First-principles data

We ran r²SCAN on Sb on the Ge site (SbGe) (site 1 of 3) in Sr₂AgGa₃Ge₄ in C222, orthorhombic (1 in 12) (remark: doubtful: the k-mesh, or the interpolation on it, may be too coarse) and found that its cell length a is 6.537 angstrom and its unit-cell edge length b is 6.690 angstrom.

When ScTa₅Nb₁₀C₈ in P3m1, trigonal (middle pair) is calculated with HISS (remark: doubtful: it includes the strain energy of another functional's geometry), the pairwise interaction energy ΔE_int (positive = repulsive) is 0.055 eV.